DFT results

Within r²SCAN, Cd3Hg2Se5 (space group R3m) (+1% biaxial strain in the (10-10) plane) is found to have a lowest zone-centre optic mode frequency (negative when imaginary) of 17.33 cm-1. Within r²SCAN, Lu₂YBiO₆ (space group R3) (remark: without LO-TO splitting) is found to have a maximum zone-center phonon frequency (no LO-TO splitting) of 614 cm-1. zinc silicate-III (shear strain of +3% between the [001] and [010] directions) was studied in rigid-ion Morse (force field), where its lowest zone-centre optic mode frequency (negative when imaginary) equals 69.34 cm-1. ZrNb₂ReS₈ (space group P3m1) ((0001) plane strained biaxially by -0.8%) was studied in PBEsol+DMFT, where its largest lasting magnetic moment of any d shell in the paramagnetic regime equals 0.277 μB, its maximum instantaneous local moment of a d shell equals 1.697 μB and its effective mass enhancement equals 1.146.